Computed values

crystal	symmetry	functional	powder d_eff [pm/V]	largest nonlinear optical coefficient d with fundamental and second harmonic polarised in the same direction [pm/V]	Miller's delta [pm/V]
SrCu2GeSe4	Ama2	r2SCAN meta-GGA	30.4	60.1	0.081